DFT results

MoP (P-6m2), Ga impurity, element-rich limits at μi = μi(pure element) or where a vacancy formation energy reaches zero, other compounds neglected / optB86b-vdW on r2SCAN geometries (remark: the same calculation in r2SCAN missed its lab check) / equilibrium activation energy for diffusion by the P vacancy mechanism, relative to its most stable site (Mo-rich limit): 3.67 eV / activation energy for P-vacancy-mediated diffusion at equilibrium under P-rich conditions, referenced to the most stable site: 5.05 eV